r²SCAN run on GaMo4O6 [P4/mbm] finished: ΔH_f = -1.7 eV per atom
r²SCAN run on monoclinic La2ZrTiO4N2 [Pc, no. 7] finished: ΔH_f = -3.0 eV per atom
r²SCAN+rVV10 run on hexagonal AuGaO2 (gold gallium oxide) [P63/mmc, no. 194] finished: ΔH_f = -1.4 eV per atom
r²SCAN run on orthorhombic TaAlSi (tantalum aluminum silicide) [Cmcm, no. 63] finished: ΔH_f = -0.3 eV per atom
r²SCAN run on hexagonal Pr3HfAs2F7 [P63/mmc, no. 194] finished: ΔH_f = -3.5 eV per atom
r²SCAN+U run on CoSnTa2O8 [Cmcm] finished: ΔH_f = -2.6 eV per atom
r²SCAN+rVV10 run on triclinic Ca2SnSiO4I2 [P-1, no. 2] finished: ΔH_f = -2.5 eV per atom
r²SCAN+rVV10 run on orthorhombic C19H52Br [Pmm2, no. 25] finished: ΔH_f = -0.2 eV per atom
r²SCAN run on cubic MgAgSb (magnesium silver antimonide) [F-43m, no. 216] finished: ΔH_f = -0.2 eV per atom
r²SCAN run on tetragonal Ni2Cu5Al intermetallic [P4/mmm, no. 123] finished: ΔH_f = -0.2 eV per atom
r²SCAN+rVV10 run on Nb7O12F9 [R3] finished: ΔH_f = -3.1 eV per atom
HSE run on Sr3Al2O6 [P21212] finished: ΔH_f = -3.0 eV per atom [experiment: Sr3Al2O6 (Pa-3): formation enthalpy -844.79 kcal/mol (298 K)]